Computed values

According to dielectric-dependent range-separated hybrid r2SCAN, single Na adatom on a freestanding 1T-SnS$_{2}$ monolayer (remark: a shallow level, mostly set by the cell's size; depends on the cell's size; such values missed their lab check) has a donor level (0/+) above E$_{v}$ of 2.70 eV, a donor level (0/+) below E$_{c}$ of 0.88 eV and an ε(+1/0) vs. vacuum of -5.33 eV. At the HSE06 ΔSCF on r2SCAN+rVV10 geometries level, a C atom (in C3H9Al; bonded to 3 H and Al; C-Al 2.03 Å) of the adsorbed product of the step O-SiMe3* + Al2Me6 → O-Al2Me5* + SiMe4 (earlier: SiMe3(NMe2) binds at O-H and loses NMe2 as HNMe2) on silanol-terminated SiO$_{2}$ (α-cristobalite, (101) face) with 4.9 single ≡Si–OH sites per nm² (coverage 0.61 per nm²) (remark: its lab check passed, but had no case like this; the product may have lower forms) shows a C 1s binding energy (referenced to the vacuum level of the adsorbate-free surface, calibrated to one measured line) of 289.73 eV. At the transition-state theory on ωB97M-V//r2SCAN+rVV10 level, the reaction [C2H5O]* + MoO2Cl2 → Cl* + [C2H5O]MoO2Cl at a full inhibitor layer of ethanol (bound by EtOH + OH* → C2H5O* + H2O; 4.1 per nm²), less one molecule per cell, on a-TiO$_{2}$ with a surface OH coverage of 4.1 per nm² (1.46 nm² cell, gas at 10 Pa) (remark: not checked against measurements; in the adsorbed product the ligand only bridges to the surface; no saddle was found; one patch of a glass that a learned potential made; the products lie above the transition state; with estimated vibrations) shows a base-10 logarithm of the per-site net rate in s⁻¹ at 250 °C, assuming no competing reactions of 4.1, a base-10 logarithm of the per-site net rate in s⁻¹ at 400 °C, assuming no competing reactions of 4.1 and a base-10 logarithm of the per-site net rate in s⁻¹ at 550 °C, assuming no competing reactions of 4.0. At the r2SCAN+rVV10//rev-vdW-DF2 level, adsorbed cyclo-C(CH$_{2}$)CCCCHCH on the (10$\bar{1}$5) surface of ruthenium (remark: the same calculation in rev-vdW-DF2 missed its lab check) shows a formation energy (reference species: CH$_{4}$(g), H$_{2}$(g)) of 7.30 eV. At the LDA on rescaled PBEsol geometries level, the close-packed ledge of type A, with a fourfold microfacet, on (111)-oriented surfaces of CoSi$_{2}$ (fluorite structure, unreconstructed, terrace ending in a whole Si-Co-Si layer, one layer high, from the vicinal (113) surface with terraces 5.4 Å wide, third lowest-energy edge termination in PBEsol at midway chemical potentials, whose least coordinated atom is Co with 4 neighbours, with 1 fewer Si atom per period than the crystal and its terraces would have) (remark: such dipoles came out smaller than the few measured ones) shows a step-edge dipole p$_{step}$ per unit cell along the step (positive if the work function drops) of 0.543 D. According to r2SCAN-D4//ωB97X-D3(BJ), gaseous InBr2I (name: dibromoiodoindium) (remark: not checked against measurements; probably a little low, as the bonds to iodine come out too short) has an EA (vertical) of 1.29 eV and a vertical detachment energy of the anion of 3.26 eV. At the transition-state theory on optB88-vdW//r2SCAN+rVV10 level, trimethoxy(propyl)silane adsorbed on bare C54-phase TiSi$_{2}$(001) (1.57 nm² cell) (remark: not checked against measurements; a lower, reacted state exists; includes a rearrangement of the surface; the slab has a lower form) shows an Arrhenius E$_{a}$ for molecular desorption at 250 °C of 2.15 eV, a log10(k$_{des}$/s⁻¹) for molecular desorption at 150 °C of -4.5, a log10(k$_{des}$/s⁻¹) for molecular desorption at 250 °C of 0.4, a log10(k$_{des}$/s⁻¹) for molecular desorption at 350 °C of 3.7 and a log10(k$_{des}$/s⁻¹) for molecular desorption at 450 °C of 6.1. According to r2SCAN ΔSCF on r2SCAN+rVV10 geometries, a surface Zn atom (bonded to 4 O; 1.0 Å below the adsorbate-free surface's top heavy atom; one of 2 alike) beside intact adsorbed SiF4 on amorphous InGaZnO4 with 6.9 OH per nm² (coverage 0.86 per nm²) (remark: its lab check passed, but had no case like this; one small patch, and a learned potential made the glass; the surface is metastable, as it has a lower form; a bond of the surface opens) has a Zn 2p3/2 core-level shift with respect to the substrate line of 0.48 eV, an initial-state component of the Zn 2p3/2 binding energy shift with respect to the substrate line of 0.01 eV and a Zn 2p3/2 final-state shift vs. the substrate line of 0.47 eV.